Computed values

Task: estimate the PET-MAD-S 1.6 (machine-learned potential) result for Ti3PtSi4 (space group P21/m) (+2.4% [100] uniaxial strain).
Answer: E_strain 2.979 meV atom⁻¹ and applied uniaxial stress (σ > 0 for tension) 2.670 GPa

Q: What does SevenNet-0 (machine-learned potential) give for HfSiO4 (space group Ima2) (+1% uniaxial strain along [100])?
A: The E_strain is 0.539 meV atom⁻¹ and the applied uniaxial stress (σ > 0 for tension) is 0.683 GPa.

Q: What does DFT (PBE) give for Cs2Au2Br3Cl3 (space group Fmm2) ((100) in-plane biaxial strain of -2.4%) (remark: doubtful)?
A: The E_strain is 3.196 meV atom⁻¹.

Task: estimate the DFT (PBEsol) result for Na3LiS4 (space group P3m1) ((0001) in-plane biaxial strain of +1%).
Answer: E_strain 0.725 meV atom⁻¹ and avg. in-plane stress (+ = tension) 0.776 GPa